Calculated properties

When the band of the bend of SiH bonded to three Si (8 modes per cell) at the reacting site after the step BCl3(g) → BCl2* + Cl* (at two bonded surface atoms (bare Si and bare Si)) on otherwise H-passivated (110) surface of Si (supercell cross-section 1.3 nm²) is calculated with r2SCAN+rVV10 (remark: the product may have lower forms), the intensity-weighted harmonic frequency ΣI_iω_i/ΣI_i is 633 1/cm and the harmonic freq. (deuterated, H → D) is 470 1/cm.
When the complex formed by Ga-site Be and As-site S (Be_Ga–S_As) in AsGa (charge 0, C3v symmetry, atom: the defect's Be, with 1 S and 3 As as neighbours) is calculated with DFT-r2SCAN, the largest eigenvalue of the on-site force-constant matrix (all other atoms held fixed) is 6.96 eV/Å², the on-site force constant along the intermediate principal axis (all other atoms fixed) is 6.95 eV/Å² and the on-site force constant along the softest direction (all other atoms fixed) is 3.94 eV/Å².